## SnPb2Se3 (Immm), (100)-oriented surface, 8.5 Å film
HSE results
ionization energy: 4.84 eV